Calculations on PtNi7Ge2Si6 [Pm, monoclinic] (biaxially strained by +2.4% in the (010) plane) with MACE-MPA-0 (machine-learned potential) yield a cell volume per atom of 13.0 Å^3/atom. Calculations on wurtzite CuH (biaxially strained by -1% in the (10-10) plane) with GGA-PBE yield a calculated lowest direct band-gap energy E_dir of 1.489 eV. Calculations on Li2NbPO6 [R3, rhombohedral] with SevenNet-l3i5 (machine-learned potential) yield a G_VRH of 37.99 GPa, a Young's modulus (Voigt–Reuss–Hill average) of 99.04 GPa, a C11 of 229.8 GPa, a C12 of 110.2 GPa, a C13 of 13.36 GPa and a C33 of 112.5 GPa. With PBE+D3, we obtain for Ga5AlN6 [R3, rhombohedral] (remark: doubtful: it includes the strain energy of another functional's geometry) a formation energy per atom of -0.73 eV/atom. With CHGNet 0.3.0 (machine-learned potential), we obtain for ordered Si0.5Ge0.5 [Pmma, orthorhombic] a cell volume per atom of 22.0 Å^3/atom. Calculations on V4GeS8 [F-43m, cubic] with PET-OMat-S (machine-learned potential) yield a formation energy per atom of -0.85 eV/atom. Calculations on Pb2AlNbO6 [P4/mmm, tetragonal] (ε_[110] = +1%, uniaxial) with GGA-PBE yield an a-axis length of 4.002 Å, a c of 7.872 Å, a ρ_calc of 8.301 g/cm3, an average distance from each atom to its closest neighbor of 2.109 Å, a shortest Al nearest-neighbour distance of 1.944 Å and a longest Al–neighbour distance in the first coordination sphere of 2.001 Å. Calculations on HgI [Fm-3m] with LDA yield a D(E) averaged from about 0.2 eV below to about 0.2 eV above EF of 0.620 states/eV per atom and an avg. Fermi velocity vF of 6.607 10⁵ m/s. Calculations on SrLa2CoO5 [I4/mcm] with r²SCAN yield a max. atomic spin moment ms of 2.520 μB. With r²SCAN, we obtain for Mn2AlC2 [Cmmm, orthorhombic] (remark: doubtful: it includes the strain energy of another functional's geometry) a formation energy per atom of 0.51 eV/atom. With PET-OMat-S (machine-learned potential), we obtain for a two-dimensional (2D) nanosheet of InTe (isotropic in-plane strain of -1%) an energy relative to the unstrained structure of 1.403 meV/atom and an avg. in-plane σ2D (tension > 0) of -0.546 N/m. Calculations on rock-salt TiN (biaxially strained by +2.25% in the (001) plane) with GGA-PBE yield a calculated electronic band gap of 0.00 eV. In experiments on unstrained TiN (rock-salt (B1), Fm-3m), the band gap is 0 eV (a metal, no gap). With GGA-PBEsol, we obtain for NaN3 [C2/m] an average electron effective mass of 1.08 m_0. With LDA, we obtain for Cs4As3Cl3 [Cm, monoclinic] an average electron effective mass of 2.01 m_0. Calculations on Cu3HgC [Pm-3m, cubic] (biaxially strained by -1.2% in the (001) plane) with GGA-PBE yield a ρ_calc of 10.54 g/cm3, an average distance from each atom to its closest neighbor of 2.153 Å, a shortest Cu nearest-neighbour distance of 1.980 Å, a longest Cu–neighbour distance in the first coordination sphere of 2.025 Å and a strain perpendicular to the (001) plane of 1.028 %. Calculations on CdZnSn4O10 [Amm2, orthorhombic] (with the lattice vectors of MgZnSn4O10) with GGA-PBEsol yield an average electron effective mass of 0.22 m_0. Calculations on In3BP4 [P-43m, cubic] with r²SCAN yield a calculated lowest direct band-gap energy E_dir of 1.196 eV. With LDA, we obtain for beta-HgS [F-43m] a longitudinal sound velocity vl (polycrystalline) of 3.297 km s⁻¹, an isotropic aggregate VS of 1.335 km s⁻¹ and an elastic Debye temperature θD of 153.6 K. Experimentally, HgS (cinnabar, P3121) has a longitudinal speed of sound of 2.4 km/s and a transverse speed of sound of 1.27 km/s. Experimentally, HgS (phase not stated) has a Debye temperature of 152 K (calorimetric, extrapolated to 0 K). Calculations on Cd2AsI [R-3m] with GGA-PBE yield a formation energy per atom of -0.23 eV/atom. With LDA, we obtain for La2RuTiO6 [Fm-3m] (at 10 GPa) a cell volume per atom of 11.2 Å^3/atom. Calculations on LiAg3 [I4/mmm, tetragonal] (biaxially strained by +1% in the (001) plane) with revPBE+D3(BJ) yield a D(E) averaged from about 0.2 eV below to about 0.2 eV above EF of 0.290 states/eV per atom and an avg. Fermi velocity vF of 10.87 10⁵ m/s. With r²SCAN, we obtain for BaHfGe2Cl [Cc] a calculated electronic band gap of 0.00 eV. With revTPSS, we obtain for HoAs [Fm-3m, cubic] (biaxially strained by +3% in the (110) plane) (remark: not the ground state) a net magnetization of 1.97 μB/atom. With MACE-MPA-0 (machine-learned potential), we obtain for VPt2Si3 [Pmc21] (+2% biaxial strain in the (001) plane) an energy relative to the unstrained structure of 10.38 meV/atom and a mean biaxial stress (tension positive) of 5.513 GPa.